Calculated properties

## SnPtNi6 (P4/mmm, no. 123)
DFT (r2SCAN) results
mean atomic volume: 12 A^3/atom

## Na2Nb2Se3Te (P3m1, no. 156)
DFT (r2SCAN) results
lowest zone-centre optic mode frequency (negative when imaginary): 38.19 cm^-1

## CdPb3Se2Te2 (R3m, no. 160)
PET-MAD-S 1.6 (machine-learned potential) results
shear modulus (VRH average): 16.35 GPa
Hill Young's modulus E_H: 43.58 GPa
c11: 63.38 GPa
c12: 36.14 GPa
c13: 33.63 GPa
c33: 58.30 GPa

## Sc4Bi3Se (Cmmm), at 1.5 GPa
DFT (r2SCAN) results
mean atomic volume: 25 A^3/atom

## Mg2YBiO6 (R3, no. 146)
SevenNet-l3i5 (machine-learned potential) results
formation energy per atom: -2.3 eV per atom

## HfNi2Al5 (I4/mmm), -1.5% biaxial strain in the (001) plane
LDA (VWN) results
computed VBM–CBM gap: 0.0 eV

## CrMnO2F2 (Cmmm, no. 65)
rVV10 results
formation energy per atom: -2.2 eV per atom

## Hf2NbFe4Ge4 (Immm), no spin
DFT (r2SCAN) results
lattice parameter along the a axis: 3.827 Å
b-axis length: 6.446 Å
lattice parameter c: 12.80 Å
density: 10.14 g/cm3
mean nearest-neighbour (NN) spacing: 2.452 Å

## LiZrPdTl (P-43m, no. 215)
hybrid DFT (HSE06) results
computed VBM–CBM gap: 0.0 eV

## Ti7Nb6 (R-3m, no. 166)
SevenNet-l3i5 (machine-learned potential) results
c44: 9.85 GPa
Poisson's ratio (Voigt–Reuss–Hill average): 0.430
isotropic aggregate V_P: 4.713 km/s
polycrystalline shear wave velocity: 1.646 km/s
Debye temperature from elastic constants: 211.8 K

## NpSb2 (Cmce)
hybrid DFT (HSE06) results
computed VBM–CBM gap: 0.0 eV

## C2N2 (Pbca, no. 61), under 0.5 GPa
HSE06+D3 results
computed smallest valence-to-conduction band gap at the same k-point: 6.141 eV